First-principles data

Compound, Case, Method, Remark, Result
amorphous SiO2 with 4.1 OH per nm², "C atom (in C7H9O2Si; bonded to 3 H and O) of the adsorbed product of the step O-SiPh(OMe)2* + H2O → O-SiPh(OH)(OMe)* + MeOH (earlier: SiPh(OMe)3 binds at O-H and loses OMe as MeOH), coverage 0.69 per nm²", PBEsol ΔSCF on r2SCAN+rVV10 geometries, "its lab check passed, but had no case like this; one small patch, and a learned potential made the glass; the surface is metastable, as it has a lower form; the product may have lower forms", "EB(C 1s) (adsorbate-free surface E_vac = 0, calibrated to one experimental line) 292.35 eV"
pristine Ru(0001), "C atom (bonded to H and 2 O) of intact adsorbed HCOOH, adsorbed at a surface density of 0.99 × 10¹⁴ per cm²", RPBE ΔSCF on r2SCAN+rVV10 geometries, "at best metastable, as a reacted form is lower", binding energy Eb of the carbon 1s level with respect to the Fermi energy after calibration to one experimental line 287.21 eV
pristine AlN (10-10) facet, "C atom (bonded to 3 H and Al, and to Al of the surface) of intact adsorbed AlMe2Cl, adsorbed at a surface density of 1.08 × 10¹⁴ per cm²", r2SCAN ΔSCF on r2SCAN+rVV10 geometries, "its lab check passed, but had no case like this; at best metastable, as a reacted form is lower", "EB(C 1s) (adsorbate-free surface E_vac = 0, calibrated to one experimental line) 289.30 eV"
pristine α-Al2O3(0001), "C atom (bonded to 3 H and O) of intact adsorbed SiMe3(OMe), adsorbed at a surface density of 0.73 × 10¹⁴ per cm²", HSE06 ΔSCF on r2SCAN+rVV10 geometries, "its lab check passed, but had no case like this; at best metastable, as a reacted form is lower", "EB(C 1s) (adsorbate-free surface E_vac = 0, calibrated to one experimental line) 292.25 eV"